Computed values

HSE06@PBE predicts that Mg$_{2}$CdHgTe$_{4}$ [Cm, monoclinic] (+2% (010) biaxial strain) has a theoretical energy gap of 1.43 eV.
HSE06@PBE predicts that Cd$_{2}$ZnS$_{2}$Se [P3m1, trigonal] has a theoretical energy gap of 1.43 eV.